Simulation summary

| compound | space group | case | functional | result |
|---|---|---|---|---|
| orthorhombic SnRb2S3 | Cmc2_1, orthorhombic | - | r2SCAN+rVV10 | net magnetic moment μ 0.00 μB/atom |
| tetragonal HgMgAgTlSe4(101) surface | I-4, tetragonal | - | r²SCAN | E_surf 0.36 J m⁻² |
| Al2(CO3)3 | P63/m | (10-11) surface | band alignment in G0W0 (on r2SCAN's bands) | ionisation potential of the most stable crystal face from one-shot GW 10.37 eV; one-shot GW electron affinity at the most stable facet 0.74 eV |
| monoclinic Cu2Si3O7 | P2_1/m, monoclinic | - | r2SCAN+U+rVV10 | average surface energy of the equilibrium crystal shape 0.55 J m⁻²; largest {hkl} Wulff area fraction 74 %; flatness of the minimum-surface-energy crystal shape 5.84; degree of elongation of the equilibrium particle shape 1.02; equilibrium morphology sphericity 0.58; nanoparticle formation energy (size 5 nm) -2.286 eV/atom |